Calculated properties

single-silanol-terminated (101) surface of α-cristobalite SiO2 with a hydroxyl density of 4.9 nm⁻², etch step (*O)SiF3 + H2(g) → *OH + SiHF3(g) (H2 breaking the last Si-O back bond; once the site has reacted with 2 HF), 1.63 nm² cell by r2SCAN+rVV10 => length of the newly formed O–H bond in the product 0.98 Å